First-principles data

## 4H-silicon carbide, O dopant on a C site paired with a Mg dopant on a Si site, 4H polytype, charge +1, spin 1/2, on the hexagonal site of C and the quasi-cubic site of Si, about C1 symmetry, nucleus: Si with 4 C at 1.85 to 1.89 Å, 1.85 Å from the atom with the most spin, the lower in isotropic coupling's size of 2 such
DD-PBE0 on HSE06 geometries results
remark: the isotropic part lacks core polarization
Si-29 contact hyperfine constant: 24.8 MHz
axial component b of the ²⁹Si hyperfine tensor (A∥ = a + 2b): 0.37 MHz